r2SCAN predicts that Lu-substituted wurtzite AlN (16.7% cation-site substitution) ((0001) thin film, in-plane biaxial strain -3%, one Al40Lu8N48 quasirandom supercell, homogeneous ferroelectric switching along the path through the planar h-BN-like configuration) (remark: not checked against measurements) has a polarization switching barrier of 612.8 meV per formula unit, an E_reversed − E_initial (dopants fixed in place) of 4.5 meV per formula unit and a spontaneous polarisation along c, taken as half the switched charge of 137.4 μC/cm².
HSE06-D3(BJ)//r²SCAN+rVV10 predicts that the reaction H2S(g) → SH* + H* (dissociative adsorption; SH goes to the In atom and H to the P atom) at two bonded surface atoms (bare In and bare P) on clean (110)-oriented InP surface (calculated in a cell of 1.47 square nanometers) (remark: r2SCAN+rVV10 missed its lab check on barriers) has an activation energy from the adsorbed state of 0.93 eV, a TS energy relative to isolated reactants of -0.04 eV and a reverse activation energy of 1.22 eV.
PBEsol on HSE06 geometries predicts that a C dangling bond (backed by three Si) with added F (charge 0; 0.2 Å into the 4H-SiC from the interface; nearest its centre are C at 0.7 Å, F at 0.7 Å and Si at 2.1 Å) in a stack of SiO2 on (11-20) 4H-SiC (remark: atoms' shifts narrowly missed their lab check; one small model of the interface) has a defect-induced O 1s BE shift in the initial-state approximation (one atom, 2.9 Å from the defect center) of -0.19 eV, a defect-induced C 1s BE shift in the initial-state approximation (one atom, 3.0 Å from the defect center) of 0.07 eV, a defect-induced O 1s BE shift in the initial-state approximation (one atom, 3.1 Å from the defect center) of 0.04 eV, a defect-induced C 1s BE shift in the initial-state approximation (one atom, 3.1 Å from the defect center) of 0.09 eV, a defect-induced Si 2p BE shift in the initial-state approximation (one atom, 3.2 Å from the defect center) of -0.02 eV and a mean initial-state C 1s core-level shift (CLS) in binding energy due to the defect for 2 atoms at 3.2 Å from its centre of 0.05 eV.
transition-state theory on r²SCAN+rVV10 gives H2 adsorbed on amorphous SiO2 with an OH density of 4.1 per nm², holding the product of O-H* + MoOF4 → O-MoOF3* + HF (in-plane cell area 1.45 nm², pressure of the gas 10 Pa) (remark: not checked against measurements; one patch of a glass that a learned potential made; the slab has a lower form) a log10 θ_eq of the intact molecule at 250 °C, neglecting reactions of -7.0.
r2SCAN gives the point defect F_i in CuAu-I Ga0.5Al0.5As (atomically ordered alloy) a nearest-neighbour distance d_NN of F (neighbour: Al), charge +1 of 1.77 Å and a nearest-neighbour distance d_NN of F (neighbour: Al), charge -1 of 1.93 Å.
rev-vdW-DF2 on r²SCAN+rVV10 geometries gives one Re atom on free-standing monolayer 1H-MoS2 with a vacancy of one Mo and three of its S neighbours (cut from the upper face) (remark: the same calculation in r2SCAN+rVV10 missed its lab check; a second code binds it more weakly) an E_b at the lowest-energy site, relative to the free atom (positive = bound) of 8.47 eV.
ωB97X-D3(BJ) gives gaseous Cu(NH2)2Cl (remark: spin-contaminated) an electric dipole moment of 3.11 D.
optB88-vdW//rev-vdW-DF2 predicts that CHCC(a) → CH(a) + C2(a) at the Al-terminated Al3Ti(110) surface (remark: not checked against measurements) has a reaction energy at infinite separation of the adsorbed species of 0.69 eV.
scalar-relativistic PBE0 predicts that an isolated pair of neutral Ga and Sn atoms (lowest electronic state found, relative to the separate atoms) (remark: not checked against measurements) has a potential energy of interaction with the atoms 2.2 Å apart of -1.134 eV and a potential energy of interaction with the atoms 2.4 Å apart of -1.916 eV.
PBE0-D3(BJ) on r²SCAN+rVV10 geometries gives the reaction B-O + HF → B-F + H-O of one molecule with one B-O bond in borophosphosilicate glass with three B and two P to 14 Si (modelled as Si28B6P4O75) (at one 1.37 Å bond picked for a low transition state, with the attacked B bonded to 3 O, and the leaving O to 1 B and 1 Si at an angle of 127° to the bond) (remark: the same calculation in r2SCAN+rVV10 missed its lab check on reaction energies; the glass is a bond-switching model) an overall reaction energy from the free gas molecule and guest-free glass to the product (negative if downhill) of -0.48 eV.
r²SCAN+rVV10 predicts that polar orthorhombic (Pca21) HfO2 with Ba on 3.12% of the cation sites and compensating vacancies on 1.56% of the O sites ((001) film at -3% biaxial strain, one quasi-random Hf31BaO63 cell, uniform polarization reversal with the polar and spacer layers swapping roles) (remark: not checked against measurements) has a polarization switching barrier of 110.3 meV per formula unit, an E_reversed − E_initial (dopants fixed in place) of 45.8 meV per formula unit and a spontaneous polarisation along c, taken as half the switched charge of 58.9 μC/cm².
ωB97X-D3(BJ) gives gaseous SiCl3(StBu)⁻ (doublet, in loosely held pieces, anion of: (tert-butanethiolato)trichlorosilane) a Si partial atomic charge (Hirshfeld) of 0.22 e, a least positive Hirshfeld charge at a single Cl center of -0.22 e, a highest Hirshfeld charge on any Cl atom of -0.18 e, a spin population (Hirshfeld) of the silicon atom of 0.01, a lowest Hirshfeld spin population among the chlorine atoms of 0.00 and a highest Hirshfeld spin population among the chlorine atoms of 0.01.
transition-state theory on r²SCAN+rVV10 gives the etch step *RuO3 + *Cl → RuO3Cl(g) (the Ru is an adatom, and takes Cl from the terrace) on Ru(0001) with a terrace Cl coverage of 1.0 nm⁻² (simulation cell with a 1.01 nm² cross-section parallel to the surface) (remark: not checked against measurements; a higher saddle may lie on the way; a lower path may exist; a structure isn't fully relaxed; the products lie above the transition state) a decimal logarithm of the rate constant for surmounting the barrier (s⁻¹) at T = 25 °C of -4.2, a decimal logarithm of the rate constant for surmounting the barrier (s⁻¹) at T = 250 °C of 3.3 and a decimal logarithm of the rate constant for surmounting the barrier (s⁻¹) at T = 600 °C of 7.4.
PBEsol gives orthorhombic ordered Mg0.5Cd0.5 [Pmma] (crystal structure from r2SCAN, cell edges b, a, c in order of increasing length) a ballistic-limit conductance per cross-sectional area, current crossing the (111) plane of 0.652 ×10¹⁵ S/m².
r²SCAN+rVV10 gives a shorted MIM capacitor with a wurtzite AlN(0001) dielectric and Cu(110) electrodes (8 cation planes thick, fcc Cu strained to fit the film, abrupt single-domain model, at the interface that the polarization points toward) (remark: not checked against measurements) a surface density of contacts between the film's Al and the electrode's Cu of 21.6 per nm², a shortest contact distance between film Al and electrode Cu atoms of 2.41 Å and a mean contact distance d(Al_film–Cu_electrode) of 2.65 Å.
r2SCAN predicts that La-substituted wurtzite AlN (8.33% cation-site substitution) (fully relaxed, one Al44La4N48 SQS, lowest unconstrained polarization switching pathway found for 48 f.u.) (remark: not checked against measurements) has a polarization switching barrier of 51.1 meV per formula unit.